DFT results

wurtzite AlN with Sc on 16.7% of the cation sites, (0001) film at -3% biaxial strain, one quasi-random Al40Sc8N48 cell, uniform polarization reversal through the layered hexagonal structure; r2SCAN+rVV10 (remark: this method missed its lab check; real films switch at far lower fields); forward intrinsic coercive field (maximum-slope estimate from the switching path): 45.0 MV/cm; intrinsic coercive field from the maximum slope of the switching path, backward: 45.2 MV/cm